Simulation summary

LDA gives a (001)-oriented cubic iron surface [Fm-3m, #225] (slab thickness = 6.8 Å) (remark: doubtful) a total magnetic moment per atom of 2.4 μB/atom.